Simulation summary

Calculations on the dissociation of adsorbed Ir(CH2CHCH2)3 into adsorbed Ir(CH2CHCH2)2(CH2CCH2) and H on NH-precovered Ir(111) (3.7 NH per nm²) (1.61 nm² cell) with r²SCAN+rVV10//rev-vdW-DF2 (remark: the same calculation in rev-vdW-DF2 missed its lab check on clean surfaces' barriers; the layer rearranges into a lower form than its reference; counts from the reactant's rearranged layer; the top may be too high, as its layer is in a higher form than the reactant's; the search may have missed a lower arrangement of the layer; the barrier may be too low, as DFT didn't follow the whole path) yield an activation barrier relative to the adsorbed reactant of 0.23 eV.

With harmonic transition-state theory on optB88-vdW//rev-vdW-DF2, we obtain for the reaction Si2Cl6* → SiCl2SiCl3* + Cl* on Si-terminated Mo3Si(110) precovered with 3.0 PF3 per nm² (1.35 nm² cell) (remark: the same calculation in rev-vdW-DF2 missed its lab check on clean surfaces' barriers; the layer rearranges into a higher form than its reference, and a lower one may exist; may be too fast, as any rise to the separated fragments isn't counted) a log₁₀ of the forward rate constant kf (s⁻¹) at 200 °C of 7.2, a log₁₀ of the forward rate constant kf (s⁻¹) at 300 °C of 8.0 and a log₁₀ of the forward rate constant kf (s⁻¹) at 400 °C of 8.5.

With RPBE//rev-vdW-DF2, we obtain for the dissociation of adsorbed Si3H8 into adsorbed SiH3SiHSiH3 and H on the F-covered, Si-terminated NbSi2(10-12) surface (16.3 F nm⁻²) (1.53 nm² cell) (remark: the layer has a lower arrangement that the search missed; the surface itself rearranges; counts from the reactant's rearranged layer; may include a further rebuilding of the surface; it binds differently on the clean surface) a change in transition-state energy from the clean surface, with both energies relative to the gas of 1.78 eV.

Calculations on the polar Pca2₁ phase of HfO2 with 6.25 cat.% Ce ((001) film at +1% biaxial strain, one quasi-random Hf30Ce2O64 cell, uniform polarization reversal with oxygen crossing the cation planes, through Pbcm) with LDA (remark: not checked against measurements) yield an activation barrier for ferroelectric switching of 162.3 meV per formula unit, a reaction energy of polarization switching, E_final − E_initial, without dopant rearrangement of -0.1 meV per formula unit and a Ps = ΔP/2 along the c axis of 69.5 μC/cm².

With PBEsol on r²SCAN geometries, we obtain for substitutional bismuth on an nickel site in a-Ni50Zr50 (mean over sites) (remark: the same calculation in r2SCAN missed its lab check; a learned potential made the glass; only 1 site gave a value; sites were chosen for an easy hop of the host's atom) a ΔQ relative to Ni self-diffusion (ΔEm − Eb, vacancy mechanism, Eb > 0 for attraction) of -0.34 eV.

Calculations on the reaction CoCp2(g) + 20 N2O(g) → Co(s) + 10 CO2(g) + 5 H2(g) + 20 N2(g) with r²SCAN+rVV10//rev-vdW-DF2 (remark: this method missed its lab check, putting depositions too far uphill) yield a reaction energy without zero-point or thermal corrections of -48.50 eV, a reaction Gibbs energy at 200 °C with all gaseous species at partial pressures of 1 bar of -59.51 eV, a reaction Gibbs energy at 300 °C with all gaseous species at partial pressures of 1 bar of -61.46 eV and a reaction Gibbs energy at 400 °C with all gaseous species at partial pressures of 1 bar of -63.46 eV.

Calculations on a C atom (bonded to 3 H and N; one of 2 alike) of intact adsorbed HNMe2 on clean Ge(100)-p(2×2) with buckled dimers (coverage 0.78 per nm²) with PBEsol ΔSCF on r²SCAN+rVV10 geometries (remark: not checked against measurements) yield a C 1s core-level shift (CLS) vs. C bonded to 3 H and N in gas-phase HNMe2 of -0.41 eV.

With HSE06 at r²SCAN's lattice, we obtain for the (N_O + V_Sc) complex in cubic scandia (charge 0, C1 symmetry) a nitrogen–oxygen bond distance in the defect center of 1.245 Å.

Calculations on the (Sn_Si + Na_i) complex in quartz (silica) (No. 154) (charge +1, atom: O with 1 Si at 1.63 Å, 1 Sn at 1.94 Å and 1 Na at 2.36 Å, 1.9 Å from the defect) with PBEsol ΔSCF on r²SCAN geometries (remark: such values missed their lab check) yield an O 1s core-level shift (CLS) referenced to the ideal bulk crystal of 0.60 eV.

With r²SCAN+rVV10, we obtain for the reaction Ge-Ge + HF → Ge-F + H-Ge of one molecule with one Ge-Ge bond in GeSe with an amorphous structure (at one 2.59 Å bond picked for a low transition state, with the attacked Ge bonded to 2 Se and 1 Ge, and the leaving Ge to 3 Se and 1 Ge at angles of 107°, 116° and 122° to the bond) (remark: this method missed its lab check on reaction energies; a learned potential made the glass) a reaction free energy (25 °C, 1 bar of each gas) of 0.12 eV, a reaction free energy (400 °C, 1 bar of each gas) of 0.64 eV and a reaction free energy (900 °C, 1 bar of each gas) of 1.30 eV.

With HSE06, we obtain for Rh on Ba's site in rhombohedral BaTiO3 (R3m) (with the pure elements as reservoirs) (remark: a hybrid suits this metal reservoir poorly; not checked against measurements) a formation energy (charge -1, Fermi level at VBM) of 9.86 eV.

Calculations on the etch step *Ni + *OH + HF(g) → *Ni-F + H2O(g) (HF turning OH into H2O; once the site has reacted with 1 HF) on bare NiO(100) (1.38 nm² cell) with r²SCAN+rVV10 (remark: no Hubbard U) yield a length of the newly formed Ni-F bond in the product of 2.05 Å.

Calculations on one impact of a neutral 5 eV O atom on free monolayer of h-BN (incident along the normal, on a line that passes 0.71 Å from B at the top and 0.73 Å from N at the top, slab at 0 K) with r²SCAN molecular dynamics (remark: not checked against measurements; one trajectory, not a mean) yield a relaxed depth of the retained O under the host's uppermost atom, negative when above of -1.3 Å and a post-relaxation number of broken bonds between the remaining slab atoms of 0.00.

Calculations on Si on Hf's site next to Si on Hf's site in HfSiO4 (I41/amd) (charge +2, C1 symmetry, local vibrational mode: the 4th highest of 4 found about its light atoms, in a phonon gap) with r2SCAN (remark: its lab check passed, but had no case like this; further local modes may be missing; may lie within the host's longitudinal optical band) yield a harmonic isotope shift for ²⁸Si → ³⁰Si at both Si atoms of the defect of -5.1 cm⁻¹.

Calculations on the (Hf_Al + Zr_Al) complex in α-aluminum oxide (No. 167) (in its lowest form at each charge) with HSE06 (remark: not checked against measurements) yield an ε(+/0) − Ev of 5.86 eV, a pressure derivative of the (+1/0) level position above the valence-band maximum of 5 meV/GPa and a pressure coefficient of the depth of the (+1/0) charge transition level below the conduction band edge of 46 meV/GPa.

With DD-PBE0 on HSE06 geometries, we obtain for the (As_N + P_N) complex in gallium nitride (charge +1, spin 1/2, about C1 symmetry, nucleus: Ga with 3 N at 1.92 to 1.93 Å and 1 P at 2.28 Å, 5.04 Å from the atom with the most spin) a ⁶⁹Ga quadrupole coupling constant of 23.1 MHz and a Voronoi spin population of the atom of 0.054 electrons.

With r²SCAN+rVV10, we obtain for an O atom (in C4FeO4; bonded to C, and to Hf of the surface; one of 2 alike) of the adsorbed product of the step Fe(CO)5 → Fe(CO)4* + CO on hydroxylated monoclinic HfO2(-111) surface (2.3 terminal OH/nm², 2.3 bridging OH/nm²) (coverage 0.76 per nm²) (remark: the product may have lower forms) a bonded O–C distance of 1.17 Å, a length of the O-Hf bond to the substrate of 2.44 Å and a vertical offset Δz from the highest non-H atom of the pre-adsorption surface of 0.8 Å.

With HSE06 on r²SCAN geometries, we obtain for a Ga atom (bonded to 4 O at 1.81 to 1.90 Å) in glassy Ga2O3 (defect-free, quenched sample 6) (remark: such values missed their lab check; a learned potential made the glass) a C_Q(⁷¹Ga) of -22.9 MHz.

Calculations on the reaction SiH2I2* → SiHI2* + H* on Ni/Si-terminated NiSi(111) precovered with 1.9 Me-amd per nm² (1.54 nm² cell, Me-amd: N,N'-dimethylacetamidinate) with harmonic transition-state theory on optB88-vdW//rev-vdW-DF2 (remark: the same calculation in rev-vdW-DF2 missed its lab check on clean surfaces' barriers; a pose with a barely broken bond is lower; an adsorbed state may be short-lived; it may split as it lands; the layer rearranges into a higher form than its reference, and a lower one may exist; the search may have missed a lower arrangement of the layer; getting through the layer probably has a higher barrier; only an estimate, as no saddle converged) yield a log₁₀ of the forward rate constant kf (s⁻¹) at 200 °C of 9.8, a log₁₀ of the forward rate constant kf (s⁻¹) at 300 °C of 10.4 and a log₁₀ of the forward rate constant kf (s⁻¹) at 400 °C of 10.8.

Calculations on the aqueous cleavage of the Ge-Si bond of Ge(OH)-Si at a corner of a ten-atom cage cut from silicon and capped with H, as on a (111) face, with Si elsewhere (a cluster model of SiGe) by OH⁻ (3 further explicit waters, etchant at 1 mol/L, associative path) with ωB97M-V/SMD//B3LYP-D4 (remark: this method missed its lab check; the change with temperature is unreliable; ωB97M-V's barriers for Ge and SiGe are far above those from measured etch rates) yield a Gibbs free energy of activation ΔG‡ at 80 °C for the greatest climb from the reactants or any previously reached minimum of 107.8 kJ mol⁻¹ and a log10 of the pseudo-first-order Eyring rate constant per bond in s⁻¹ at 80 °C and 1 mol/L etchant of -3.1.

With r2SCAN, we obtain for B_Be in bromellite (beryllium oxide) (charge -3, C1 symmetry, local vibrational mode: the only one, mainly a stretch of O-B) a kinetic energy distribution (KED) fraction for the B atom in the defect of 0.57, a mode kinetic energy fraction on O at 1.37 Å from the defect's B of 0.34, a kinetic energy fraction of the mode localized on a Be neighbor at 1.76 Å from the defect B of 0.03 and an angle of the mode eigenvector to the crystallographic c axis at the defect's boron atom of 72 °.

Calculations on the first transition state in the aqueous oxidation of the Si-Si bond of SiH2(SiH3)-SiH3 (a cluster model of silicon) by H2O2 (2 further explicit waters, etchant at 1 mol/L, multistep oxidation; at this point: Si-O forms) with B3LYP-D4/C-PCM yield a length of the Si–Si bond to the leaving group of 2.338 Å and an absolute value of the imaginary frequency of 52 cm⁻¹.

With r²SCAN ΔSCF on r²SCAN+rVV10 geometries, we obtain for an O atom (in ClHInO; bonded to H and In, and to Ga of the surface; donating an H bond to O) of the adsorbed product of the step O-InCl2* + H2O → O-InCl(OH)* + HCl (earlier: InCl3 monomer binds at O-H and loses Cl as HCl) on InGaZnO4 (amorphous, 6.9 surface OH per nm²) (coverage 0.86 per nm²) (remark: not checked against measurements; one small patch, and a learned potential made the glass; the surface is metastable, as it has a lower form; the product may have lower forms) an O 1s core-level shift with respect to O bound to 2 H atoms in gaseous H2O of -4.08 eV, a ΔBE_initial(O 1s) vs. O bonded to 2 H in H2O(g) of -0.60 eV and a final-state relaxation contribution to the O 1s chemical shift from oxygen bonded to 2 hydrogen atoms in the free H2O molecule of -3.48 eV.

Calculations on the (P_Si + Sc_Si) complex in 4H-silicon carbide (No. 186) (in its lowest form at each charge) with HSE06 (remark: not checked against measurements) yield an ε(+/0) − Ev of 0.18 eV, a pressure derivative of the (+1/0) level position above the valence-band maximum of 3 meV/GPa and a pressure coefficient of the depth of the (+1/0) charge transition level below the conduction band edge of -1 meV/GPa.

Calculations on a surface Ta atom (bonded to 5 N, and to C of the adsorbate; 0.6 Å below the adsorbate-free surface's top heavy atom; one of 2 alike) beside intact adsorbed CoCp2 on bare cubic TaN(100), distorted (coverage 0.65 per nm²) with RPBE ΔSCF on r²SCAN+rVV10 geometries (remark: its lab check passed, but had no case like this; the thin slab distorts; the surface is metastable, as it has a lower form; partly dissociated, with a bond stretched by over 18%; the slab is probably too thin, so it may be 0.4 eV off; its calibration, in a metal, may not carry over) yield a binding energy of the Ta 4f7/2 photoemission line (zero at the Fermi level, calibrated using one measured line) of 23.67 eV.

Calculations on the reaction Ru(CH2CHCH2)2(cod)* → Ru(CH2CHCH2)(CH2CCH2)(cod)* + H* on Ru(0001) precovered with 7.5 NH per nm² (1.59 nm² cell, cod: 1,5-cyclooctadiene) with harmonic transition-state theory on RPBE//rev-vdW-DF2 (remark: the layer has a lower arrangement that the search missed; any barrier to entering the layer is left out; may be too fast, as any rise to the separated fragments isn't counted) yield a log10 of the reactive sticking probability at 300 °C, assuming no blocking by the layer of -22.2.

With rev-vdW-DF2//r²SCAN+rVV10, we obtain for the ligand transfer F* + Hhfac → hfac* + HF, which hands hfac to a top Li atom (originally bonded to 5 F) on LiF (100) surface (1.18 nm² cell) (remark: not checked against measurements; the product has a lower form) a reaction energy at infinite separation of both reactants and products of 1.17 eV.

Calculations on the gas-phase dissociative ionization e⁻ + Sc(NEtMe)2(OH) → Sc(NEtMe)(OH) + NEtMe⁺ (rearranged) + 2 e⁻ with ωB97M-V//ωB97X-D3(BJ) (remark: not checked against measurements) yield a thermochemical threshold at 0 K of 8.90 eV.

With r²SCAN on HSE06 geometries, we obtain for the (Ga_Hf + Sc_Hf) complex in ordered Hf0.5Zr0.5O2 (No. 7) (polar orthorhombic phase, Hf and Zr in alternate (001) planes, charge -1, spin 1/2, about C1 symmetry, nucleus: Sc with 7 O at 2.05 to 2.41 Å, part of the defect, 2.41 Å from the atom with the most spin) (remark: transition-metal guests' couplings missed their lab check; this charge is never the stable one) an a_iso(⁴⁵Sc) of -9.70 MHz and a ⁴⁵Sc dipolar hyperfine coupling constant T (A∥ = a_iso + 2T) of 0.72 MHz.

With r²SCAN with HSE06 band edges, we obtain for Pd on In's site in InAl3As4 (P-43m) (an ordered alloy) (remark: such peaks were too low in GaN) an emission maximum assuming radiative electron capture by a center of charge 0 of 1.03 eV.

With r2SCAN, we obtain for migration of the tin interstitial in indium phosphide (path: the lowest for long-range travel, charge 0) (remark: a rival form or path lies close; this method missed its lab check) a volume of migration, defined as +∂Em/∂p of 0.1 Å³, a lowest slope of migration energy vs. tensile biaxial strain in the (001) plane among hop orientations of -43 meV/%, a strain derivative of the migration barrier for biaxial strain in the (001) plane (tensile positive), maximum over orientations of 21 meV/%, a minimum strain derivative of the migration barrier over orientations, uniaxial stress along [110] (tensile strain positive) of -41 meV/% and a highest change in migration barrier per unit tensile strain over all orientations, uniaxial stress along [110] of 10 meV/%.

With PW6B95-D3(BJ)//ωB97X-D3(BJ), we obtain for the product-side complex on the gas-phase ligand-exchange pathway from HfCl4 + Ga(CH3)3 to Hf(CH3)Cl3 + Ga(CH3)2Cl (singlet) (remark: not checked against measurements) a H − H(separated reactants) at 298 K of -48.8 kJ mol⁻¹.